We ran r²SCAN+SOC on CsAg(SeO<sub>4</sub>)<sub>2</sub> in No. 12 and found that its r2SCAN band gap with spin-orbit coupling is 1.03 eV.

When YMg<sub>6</sub>Zn<sub>6</sub> in No. 71 is calculated with r²SCAN, the ω<sub>p</sub> is 4.97 eV, the Fermi-surface rms average of v<sub>F</sub> is 8.42 ×10⁵ m/s, the bulk resistivity × electron mean free path is 17.9 ×10⁻¹⁶ Ω m², the plasma frequency along the direction where it is lowest is 4.07 eV, the maximum plasma energy ħω_p is 6.03 eV and the product of bulk resistivity and mean free path (ρ<sub>0λ</sub>) along the optimal axis is 12.9 ×10⁻¹⁶ Ω m².